Computed values

rev-vdW-DF2 run on an adlayer of acac on Al/Ir-terminated IrAl(110), 1.79 nm² cell, acac: acetylacetonate finished: work function (3.9 per nm²) = 3.33 eV, mean Bader charge per adsorbate (3.9 per nm²) = -1.11 e, work function (4.5 per nm²) = 3.49 eV, mean Bader charge per adsorbate (4.5 per nm²) = -1.03 e
a collision-limit estimate on r2SCAN-D4//PBE0-D3(BJ) run on the gas-phase reaction Pt(dmae)2 → Pt(dmae) + dmae, dmae: 2-dimethylaminoethoxo (remark: not checked against measurements) finished: log10 of an upper bound on the high-pressure rate constant in s⁻¹ (200 °C) = -30.5, log10 of an upper bound on the high-pressure rate constant in s⁻¹ (300 °C) = -21.1, log10 of an upper bound on the high-pressure rate constant in s⁻¹ (400 °C) = -14.6
r2SCAN with semicore states run on a-Ga-Zn-O (cation ratio Ga:Zn = 2:1), Ga atom (bonded to 4 O at 1.81 to 1.90 Å) (the higher in coupling of 2 such), defect-free, quenched sample 1 (remark: such values missed their lab check; a learned potential made the glass) finished: quadrupole coupling C_Q of ⁷¹Ga = 19.0 MHz
DD-r2SCAN run on alpha-alumina, Os dopant on an Al site (Os_{Al}), net spin 2 μB at charge +1 and 1 μB at charge 0 (remark: such values missed their lab check) finished: vertical emission energy if radiative (electron capture at charge +1) = 4.54 eV, vertical photoionization energy (electron release from charge 0) = 6.75 eV, vertical emission energy if radiative (hole capture at charge 0) = 3.40 eV, vertical photoionization energy (hole release from charge +1) = 5.61 eV
r2SCAN meta-GGA run on Ge dangling bond back-bonded to three Ge atoms near the nitrided GeO2/Ge(001) interface, 0.9 Å into the Ge from interface 2, total charge 0, reaction: Ge• + H2 → Ge-H + H (remark: one path at one site in one model; the released atom ends up bonded, not free; not checked against measurements) finished: forward barrier = 1.63 eV, reverse barrier = 0.77 eV, reaction energy (final less initial state) = 0.85 eV
r2SCAN-D4/SMD//B3LYP-D4 with 12 explicit outer waters run on the aqueous equilibrium [Zn(H2O)6]²⁺ + C2O4²⁻ ⇌ [Zn(C2O4)(H2O)4] + 2 H2O, ligand, in any protonation state: oxalate (remark: the same calculation in ωB97M-V/SMD missed its lab check; the method's mean absolute error on like measurements is 1.9 log units) finished: log10 of the binding constant at 25 °C = 6.1
LAK + Boltzmann transport with a constant relaxation time run on Ba1 P2 Ru2 (space group I4/mmm), r2SCAN structure (remark: the same calculation in r2SCAN missed its lab check on Hall coefficients for a constant mean free path) finished: ordinary weak-field Hall coefficient at 295 K (negative if electron-like) (field along a) = 3.95 ×10⁻¹⁰ m³/C, ordinary weak-field Hall coefficient at 295 K (negative if electron-like) (field along c) = -5.95 ×10⁻¹⁰ m³/C, ordinary weak-field Hall coefficient at 295 K (negative if electron-like) (averaged over directions) = 0.650 ×10⁻¹⁰ m³/C
DFT-LDA run on In2S3 monolayer (α-In2Se3 prototype), at -1% biaxial strain, uniform polarization reversal at fixed lattice (remark: not checked against measurements; rough) finished: barrier out of a deeper well on the path = 98 meV per 5-atom cell
DFT-LDA run on wurtzite GaN with Zn on 12.5% of the cation sites and Si on 12.5% of the cation sites, stress-free, one quasi-random Ga36Zn6Si6N48 cell, single domain (remark: not checked against measurements) finished: elastic constant C11 = 359 GPa, elastic constant C12 = 138 GPa, elastic constant C13 = 103 GPa, elastic constant C33 = 399 GPa, elastic constant C44 = 93 GPa
ωB97X-D3(BJ) run on gaseous ZrCp(NH2)3⁻, doublet, anion of: triamido(cyclopentadienyl)zirconium (remark: more diffuse functions might bind the anion more; the ion is at best metastable) finished: smallest N-Zr-N angle = 82 degrees, largest N-Zr-N angle = 112 degrees
scalar-relativistic CCSD(T) run on He + Zr system (two neutral atoms in free space), lowest electronic state found, relative to the separate atoms (remark: not checked against measurements) finished: interaction energy (0.3 Å apart) = 726.3 eV, interaction energy (0.35 Å apart) = 524.2 eV, interaction energy (0.4 Å apart) = 384.6 eV, interaction energy (0.45 Å apart) = 284.9 eV, interaction energy (0.5 Å apart) = 212.9 eV, interaction energy (0.6 Å apart) = 123.4 eV
scalar-relativistic CCSD(T) run on Rh + Ir system (two neutral atoms in free space), lowest electronic state found, classical scattering by the repulsive part of the potential, by centre-of-mass energy (remark: not checked against measurements) finished: momentum-transfer cross section (at 100 eV) = 4.91 Å²
LDA + Landauer transport run on Co impurity in a Σ7 [-111](321) symmetric tilt boundary of FCC Rh, substituting for Rh, 3.7 solute atoms per nm² (remark: the same calculation in r2SCAN missed its lab check on pure metals' clean boundaries; what a magnetic solute adds depends strongly on the functional; may not be converged) finished: specific resistance of one spin channel alone (spin up) = 0.891 fΩ m², specific resistance of one spin channel alone (spin down) = 1.01 fΩ m²
r2SCAN on r2SCAN+rVV10 geometries run on a-InGaZnO4 (6.9 OH/nm²), surface O atom (bonded to Zn and Ga, and to Al of the adsorbate; 0.4 Å below the adsorbate-free surface's top heavy atom) beside intact adsorbed AlMe2(OiPr), coverage 0.86 per nm² (remark: one small patch, and a learned potential made the glass; the surface is metastable, as it has a lower form; a bond of the surface opens) finished: Bader charge of O (ground state) = -1.42 e, Bader charge of O (with the core hole, counting its charge) = -0.85 e
DFT-LDA run on perovskite KNbO3, stress-free, space group R3m, pseudocubic axes a ≤ b ≤ c (remark: the same calculation in PBEsol on the r2SCAN+rVV10 structure missed its lab check; one mode may be slightly unstable) finished: optical permittivity along a = 5.86, optical permittivity along b = 5.86, optical permittivity along c = 5.82
HSE06 hybrid DFT run on wurtzite gallium nitride, complex of a Mg dopant on a Ga site and an interstitial H atom (Mg_{Ga}–H_{i}), in its lowest form at each charge (remark: not checked against measurements) finished: relaxation volume (charge 0) = 5.8 Å³, slope of the formation energy with tensile biaxial strain in the (001) plane (charge 0) = -102 meV/%, slope of the formation energy with tensile strain under uniaxial stress along [100] (charge 0, minimum over orientations) = -64 meV/%, slope of the formation energy with tensile strain under uniaxial stress along [100] (charge 0, maximum over orientations) = -20 meV/%
RPBE ΔSCF on r2SCAN+rVV10 geometries run on bare Ir(111) slab, O atom (in CO; bonded to C; one of 2 alike) of reacted W(CO)6 (split into C4O4W (on Ir) and 2 × CO (on Ir)), coverage 0.98 per nm² (remark: its lab check passed, but had no case like this; other products may be lower) finished: core-level O 1s binding energy (from the Fermi level, calibrated to one measured line) = 532.02 eV
optB88-vdW//r2SCAN+rVV10 run on bare TiN(100) slab, WCl5 adsorbed on a full inhibitor layer of acetic acid (bound by AcOH → C2H3O2* + ½ H2; 5.6 per nm²), 1.78 nm² cell (remark: not checked against measurements; the adsorbed precursor is ionized, so this holds only at about one per cell) finished: molecular adsorption energy (negative if bound) = -1.34 eV
transition-state theory on r2SCAN+rVV10 (no better than guessing on published processes) run on Si(100)-(2×1), with one Cl on each dimer atom versus amorphous SiO2 with 4.1 OH per nm², initial uptake of SiCl4 with no inhibitor, precursor at 10 Pa (remark: this method missed its lab check on sticking probabilities; first steps on ideal surfaces, not a film's selectivity; one patch of a glass that a learned potential made; the reference surface relaxed to a lower form; the slab has a lower form; this approach missed its lab check on selectivity) finished: log10 of the uptake rate on Cl-terminated Si over that on SiO2 (400 °C) = -23.0
transition-state theory on ωB97M-V//r2SCAN+rVV10 run on Si(111) terminated with one H per outermost Si atom, etch step (*Si)Si(OH)3 + HF(g) → *SiH + SiF(OH)3(g) (HF breaking the last Si-Si back bond; once the site has reacted with 2 H2O), 1.15 nm² cell (remark: r2SCAN+rVV10 missed its lab check on barriers) finished: log10 of the rate of crossing the barrier in s⁻¹ (from the gas at 1 Torr, per free site, 25 °C) = -18.7, log10 of the rate of crossing the barrier in s⁻¹ (from the gas at 1 Torr, per free site, 250 °C) = -9.7, log10 of the rate of crossing the barrier in s⁻¹ (from the gas at 1 Torr, per free site, 600 °C) = -4.8, log10 of the rate constant of crossing the barrier in s⁻¹ (from the adsorbed state, 25 °C) = -16.2, log10 of the rate constant of crossing the barrier in s⁻¹ (from the adsorbed state, 250 °C) = -4.0, log10 of the rate constant of crossing the barrier in s⁻¹ (from the adsorbed state, 600 °C) = 2.5
scalar-relativistic CCSD(T) run on Pd + W system (two neutral atoms in free space), lowest electronic state found, head-on collision, by centre-of-mass energy (remark: not checked against measurements; lacks spin-orbit coupling, which matters here) finished: distance of closest approach (at 1 eV) = 1.857 Å, distance of closest approach (at 3 eV) = 1.765 Å, distance of closest approach (at 10 eV) = 1.610 Å, distance of closest approach (at 30 eV) = 1.413 Å, distance of closest approach (at 100 eV) = 1.174 Å
LAK on r2SCAN geometries run on a-In-Ga-O (cation ratio In:Ga = 1:2), In atom (neighbours O at 2.09, 2.10, 2.16, 2.16 and 2.19 Å; nearest metal Ga at 3.33 Å; 4.75 Å from the defect) at an O vacancy (charge +1; the missing O was bonded to 1 In and 2 Ga; nearest metals Ga at 1.8 Å, Ga at 1.9 Å, In at 2.0 Å, Ga at 3.0 Å and Ga at 3.3 Å) (remark: not checked against measurements; a learned potential made the glass; the isotropic part lacks core polarization; this form is never the stable one in HSE06) finished: isotropic ¹¹⁵In hyperfine coupling = 59.9 MHz, principal ¹¹⁵In hyperfine value (smallest in size) = 58.6 MHz, principal ¹¹⁵In hyperfine value (middle in size) = 58.9 MHz, principal ¹¹⁵In hyperfine value (largest in size) = 62.4 MHz
HSE06-D3(BJ)//r2SCAN+rVV10 run on hydroxylated monoclinic ZrO2(-111), with 4.5 bridging OH per nm², reaction [C2H3O2]* + MoCl5 → Cl* + [C2H3O2]MoCl4* at a full inhibitor layer of acetic acid (bound by AcOH + OH* → C2H3O2* + H2O; 4.5 per nm²), 1.33 nm² cell (remark: not checked against measurements; in the adsorbed product the ligand only bridges to the surface; other bonds change too) finished: reaction energy (from the separated reactants to the adsorbed products) = -1.13 eV
HSE06+rVV10 on r2SCAN+rVV10 geometries run on one Ti atom on free-standing nanoporous graphene with a pore made by removing one carbon hexagon, its 6 rim atoms replaced by N (remark: the same calculation in r2SCAN+rVV10 missed its lab check) finished: binding energy (at its deepest site, against the free atom, positive if bound) = 6.35 eV, energy relative to an adatom on the pristine sheet (at its deepest site) = -5.01 eV
r2SCAN+rVV10//rev-vdW-DF2 run on fluorite-type ScH2 (space group Fm-3m) (remark: not checked against measurements; counts from a magnetic state of an element, which rev-vdW-DF2 finds nonmagnetic) finished: harmonic free energy of formation at 200 °C (from solid Sc and H2 gas at 1 bar) = -0.538 eV/atom, harmonic free energy of formation at 300 °C (from solid Sc and H2 gas at 1 bar) = -0.488 eV/atom, harmonic free energy of formation at 400 °C (from solid Sc and H2 gas at 1 bar) = -0.439 eV/atom
LAK on r2SCAN geometries run on amorphous In-Ga-Zn-O (In:Ga:Zn = 1:3:2), Zn atom (bonded to 4 O; 3.28 Å from the defect) at an O vacancy holding one H (charge +1; as H on metal; the missing O was bonded to 2 Ga and 1 Zn; nearest metals Ga at 1.7 Å, Zn at 1.9 Å, Ga at 2.1 Å, Ga at 2.9 Å and In at 3.5 Å) (remark: such values missed their lab check; a learned potential made the glass) finished: quadrupole coupling C_Q of ⁶⁷Zn = 23.4 MHz
HSE06 on r2SCAN geometries run on amorphous In-Zn oxide (In:Zn = 1:3), Zn atom (bonded to 4 O and 1 H; to 4 O without the defect; 1.73 Å from the defect) at interstitial H (charge -1; as H on metal; nearest metals Zn at 1.7 Å, Zn at 1.7 Å, Zn at 2.6 Å, In at 3.0 Å and Zn at 3.1 Å) (remark: such values missed their lab check; a learned potential made the glass; usually not the lowest form at this charge; includes a lasting rearrangement of the glass) finished: quadrupole coupling C_Q of ⁶⁷Zn = 19.0 MHz
rev-vdW-DF2 run on Al(CH3CH(CH2)CH3)2(acac) adsorbed on Al/Ni-terminated NiAl(110), acac: acetylacetonate (remark: this method missed its lab check) finished: adsorption energy (negative if bound) = -1.21 eV, formation energy (against Al(s), CH4(g), H2O(g) and H2(g)) = 7.33 eV
r2SCAN + Boltzmann transport with a constant relaxation time run on BaPdAs (space group P-6m2), r2SCAN structure (remark: this method missed its lab check on Hall coefficients for a constant mean free path; without dispersion, so weakly bound layers or chains may lie too far apart; so anisotropic that a polycrystal's value can lie far from the mean) finished: ordinary weak-field Hall coefficient at 295 K (negative if electron-like) (field along a) = 3.34 ×10⁻¹⁰ m³/C, ordinary weak-field Hall coefficient at 295 K (negative if electron-like) (field along c) = 5.21 ×10⁻¹⁰ m³/C, ordinary weak-field Hall coefficient at 295 K (negative if electron-like) (averaged over directions) = 3.96 ×10⁻¹⁰ m³/C
r2SCAN+rVV10 run on BuOH adsorbed on β-Si3N4(0001) with 6.0 F and 6.0 NH per nm², coverage 0.67 per nm², intact finished: deformation energy of the surface = 0.06 eV, deformation energy of the adsorbate = 0.01 eV, interaction energy of the deformed adsorbate and surface = -0.73 eV, nonlocal dispersion term of the adsorption energy = -0.29 eV
ωB97M-V//PBE0-D3(BJ) run on gas-phase reaction MoOBr → MoBr + O (remark: not checked against measurements) finished: reaction enthalpy at 298 K = 583.1 kJ/mol
r2SCAN+rVV10 run on SiOCH model surface of methylated a-SiO2 (2.8 Si-CH3/nm², 1.4 OH/nm²), reaction BuCHCH2 → C6H12(CH3)* (in which the surface's Si-C bond parts, with what it took from the surface in brackets; BuCHCH2 = 1-hexene), 1.45 nm² cell (remark: not checked against measurements; one patch of a glass that a learned potential made; the slab may have a lower form) finished: reaction energy (from the separated reactants to the adsorbed products) = -1.14 eV